Calculated properties

Ba3SrTa2O9 [P-3m1, no. 164], -1.6% biaxial strain in the (11-20) plane by DFT-r2SCAN (remark: doubtful) -> directionally averaged hole effective mass (harmonic mean) 1.652 m_0
ScAlO3 [Cm, no. 8] by RPBE (remark: doubtful) -> directionally averaged hole effective mass (harmonic mean) 1.653 m_0
NaCl-type NaI by PBE+SOC -> directionally averaged hole effective mass (harmonic mean) 0.705 m_0
WO3 [P-421m, no. 113] by DFT-PBE (remark: doubtful) -> directionally averaged hole effective mass (harmonic mean) 1.730 m_0
YScTa2O8 [P2], +0.8% biaxial strain in the (001) plane by DFT-PBEsol (remark: doubtful) -> directionally averaged hole effective mass (harmonic mean) 2.734 m_0
HgSc2S4 [P-42m] by DFT (LDA) -> directionally averaged hole effective mass (harmonic mean) 1.460 m_0
Ga6Al2NP7 [Pm, no. 6] by rSCAN -> directionally averaged hole effective mass (harmonic mean) 0.257 m_0
ordered Hf0.5Zr0.5SnS4 [P3m1, no. 156], +1.6% biaxial strain in the (0001) plane by GLLB-SC -> directionally averaged hole effective mass (harmonic mean) 0.727 m_0
ordered Hf0.25Zr0.75O2 [C2/c, no. 15] by DFT-PBE (remark: doubtful) -> directionally averaged hole effective mass (harmonic mean) 1.191 m_0
ordered In0.25Al0.75P0.5As0.5 [P3m1, no. 156], on the lattice of GaAl3P2As2 by r2SCAN+D3(BJ) -> directionally averaged hole effective mass (harmonic mean) 0.315 m_0
K2CdZnSb2 [P-6m2] by DFT-r2SCAN (remark: doubtful: the gap is so narrow that the bands may be inverted) -> directionally averaged hole effective mass (harmonic mean) 0.112 m_0
SeCl4 [P212121, no. 19] by PBE+D3(BJ) -> directionally averaged hole effective mass (harmonic mean) 3.015 m_0